## CdI2-type MgBr2 (P-3m1), -1% biaxial strain in the (0001) plane
PET-OMat-S+D3(BJ) (machine-learned potential) results
strain energy per atom: 1.330 meV atom⁻¹
mean in-plane stress (negative in compression): -0.817 GPa

## As2Se3 (arsenic selenide) (No. 12), (100)-plane biaxial strain: -2%
PBE+D3(BJ) results
strain energy per atom: 6.173 meV atom⁻¹
mean in-plane stress (negative in compression): -2.220 GPa

## MnFe2Co4Ni5 (No. 25), (001) biaxial strain, ε∥ = +1.6%, ε⊥ = 0
MACE-MPA-0 (machine-learned potential) results
strain energy per atom: 6.395 meV atom⁻¹
mean in-plane stress (negative in compression): 5.508 GPa

## Pb3MgSnS5 (No. 107), (100)-plane biaxial strain: +1%
DFT-LDA results
strain energy per atom: 1.638 meV atom⁻¹
mean in-plane stress (negative in compression): 1.094 GPa

## InGaPAs (No. 160), (0001)-plane biaxial strain: +1.5%
PET-MAD-S 1.6 (machine-learned potential) results
strain energy per atom: 4.362 meV atom⁻¹
mean in-plane stress (negative in compression): 1.878 GPa

## Pb3Sn2S5 (No. 12), +1.12% [100]/[010] shear strain
DFT-LDA results
strain energy per atom: 0.198 meV atom⁻¹
shear stress: 0.228 GPa

## Pb2BiNbO6 (Amm2), -3% biaxial strain in the (010) plane, other dimensions held
RPBE results
remark: doubtful: it relaxed to a cell whose proportions differ from the given one's by over 8%
strain energy per atom: 10.49 meV atom⁻¹
mean in-plane stress (negative in compression): -3.105 GPa

## Mg3CdTe4 (No. 215), +3.38% [001]/[110] shear strain
PET-OMat-S (machine-learned potential) results
strain energy per atom: 2.008 meV atom⁻¹
shear stress: 0.563 GPa

## CaBe2Ge2-type ThNi2P2, (100)-plane biaxial strain: +2.25%
SevenNet-l3i5 (machine-learned potential) results
strain energy per atom: 10.43 meV atom⁻¹
mean in-plane stress (negative in compression): 4.728 GPa

## Sn5S9Se, 2D sheet, biaxially strained in plane by +2%
MACE-MPA-0+D3(BJ) (machine-learned potential) results
strain energy per atom: 9.263 meV atom⁻¹
average in-plane stress (tensile positive): 1.780 N/m

## AlB3N4 (P-43m), +1.5% uniaxial strain along [111]
PBEsol+D3(BJ) results
strain energy per atom: 2.952 meV atom⁻¹
uniaxial normal stress (compression negative): 9.890 GPa

## RhCo3 (No. 65), +4.5% [001]/[010] shear strain
MACE-MPA-0 (machine-learned potential) results
strain energy per atom: 10.55 meV atom⁻¹
shear stress: 6.244 GPa

## Si2GeSn (No. 8), uniaxial [100] strain of +0.5%
MACE-MPA-0 (machine-learned potential) results
strain energy per atom: 0.117 meV atom⁻¹
uniaxial normal stress (compression negative): 0.310 GPa

## NiAs-type MnSe (P63/mmc), +0.5% uniaxial strain along [1-100]
PET-OMat-S (machine-learned potential) results
strain energy per atom: 0.112 meV atom⁻¹
uniaxial normal stress (compression negative): 0.359 GPa

## Hf3TiN4 (No. 221), uniaxial [111] strain of -1.2%
CHGNet 0.3.0 (machine-learned potential) results
strain energy per atom: 0.592 meV atom⁻¹
uniaxial normal stress (compression negative): -1.406 GPa

## Mg4SSeTe2 (No. 111), (001)-plane biaxial strain: -0.5%
GGA-PBEsol results
strain energy per atom: 0.173 meV atom⁻¹
mean in-plane stress (negative in compression): -0.189 GPa